DFT results

DFT (r2SCAN) run on cubic SnPtYK (space group F-43m, No. 216) finished: density = 8.28 g/cm³, energy above competing phases = 406 meV/atom, cohesive energy = 3.95 eV/atom
r²SCAN+rVV10 run on Zr4Se9S3 (space group Pm) finished: density = 5.27 g/cm³, energy above competing phases = 5 meV/atom, cohesive energy = 4.90 eV/atom
DFT (r2SCAN) run on rhombohedral Na2PbC2O6 (space group R-3, No. 148) finished: density = 4.34 g/cm³, energy above competing phases = 25 meV/atom, cohesive energy = 5.06 eV/atom
DFT (r2SCAN) run on monoclinic IrNi3Ge3Sb (space group Pm, No. 6) finished: density = 9.83 g/cm³, energy above competing phases = 57 meV/atom, cohesive energy = 4.66 eV/atom, states at Fermi level = 0.41 per eV per atom
DFT (r2SCAN) run on orthorhombic Co3Ta2Si4 (space group Cmce, No. 64) finished: density = 9.74 g/cm³, energy above competing phases = 43 meV/atom, cohesive energy = 5.96 eV/atom, states at Fermi level = 0.42 per eV per atom
DFT (r2SCAN) run on cubic Mn7YO12 (space group Im-3, No. 204) finished: density = 5.45 g/cm³, cohesive energy = 5.34 eV/atom, states at Fermi level = 0.161 per eV per atom
DFT (r2SCAN) run on rhombohedral Ca2SrLi2O4 (space group R-3m, No. 166) finished: density = 3.57 g/cm³, energy above competing phases = 39 meV/atom, cohesive energy = 4.99 eV/atom
r²SCAN+rVV10 run on cubic BaI2 (space group Fm-3m, No. 225) finished: density = 4.63 g/cm³, energy above competing phases = 34 meV/atom, cohesive energy = 3.77 eV/atom [experiment: BaI2 (Pnma): density 5.15 g/cm³ (printed as specific gravity), cohesive energy 3.55 eV per atom (heats of formation)]
r²SCAN+U run on KMn3O6 (space group Cm) finished: density = 3.53 g/cm³, energy above competing phases = 8 meV/atom
r²SCAN+rVV10 run on monoclinic CoY2Br2 (space group P21/m, No. 11) finished: density = 4.85 g/cm³, energy above competing phases = 75 meV/atom, cohesive energy = 4.51 eV/atom, states at Fermi level = 0.24 per eV per atom
DFT (r2SCAN) run on tetragonal BiPd3 (space group P4/mmm, No. 123) finished: density = 12.69 g/cm³, cohesive energy = 3.88 eV/atom, states at Fermi level = 0.44 per eV per atom
r²SCAN+U run on orthorhombic Cr2RbSbO6 (space group Cmcm, No. 63) finished: density = 4.23 g/cm³, energy above competing phases = -10 meV/atom
DFT (r2SCAN) run on Th3Zr2Pt5Sn5 (space group C2) finished: density = 11.12 g/cm³, energy above competing phases = 38 meV/atom, cohesive energy = 6.06 eV/atom
DFT (r2SCAN) run on tetragonal AlReWSi3 (space group P4mm, No. 99) finished: density = 9.90 g/cm³, cohesive energy = 5.91 eV/atom, states at Fermi level = 0.08 per eV per atom
DFT (PBE) run on Sc2O3 (space group C2/c), no spin finished: density = 3.58 g/cm³, cohesive energy = 6.97 eV/atom [experiment: Sc2O3 (Ia-3): density 3.864 g/cm³ (powder, given as specific gravity), cohesive energy 7.07 eV per atom (heats of formation)]
DFT (PBEsol) run on tetragonal Mo2W2Na3O13 (space group I4/mmm, No. 139) finished: density = 5.48 g/cm³